Calculated properties

With HSEsol, we obtain for monoclinic Pt₃Si ((001) in-plane biaxial strain of -1.5%) a computed energy gap of 0.0 eV.